PBEsol + defect scattering theory run on Al₃Zr (space group Pm3̄m), complex formed by C at an interstitial site and a Zr vacancy (remark: not checked against measurements) finished: residual resistivity in the dilute limit = 18.2 μΩ cm per at.%
LAK + defect scattering theory run on Ti₅Si₃ (space group P6₃/mcm), added Ti atom, on a Si site, having kicked out the Si atom (remark: not checked against measurements; only the initial slope, as a whole at.% may add far less; less reliable, as a host atom has left its site) finished: residual resistivity in the dilute limit (averaged over directions) = 121 μΩ cm per at.%
PBEsol + defect scattering theory run on CoSi2 (space group Fm-3m), added Ir atom, having taken the site of one Co, which it pushed off (remark: not checked against measurements; less reliable, as a host atom has left its site) finished: residual resistivity in the dilute limit = 8.69 μΩ cm per at.%
LAK + defect scattering theory run on Al6Re (space group Cmcm), off-center Cl on Al's site, the 8g Al site (remark: not checked against measurements; only the initial slope, as a whole at.% may add far less) finished: residual resistivity in the dilute limit (averaged over directions) = 93.4 μΩ cm per at.%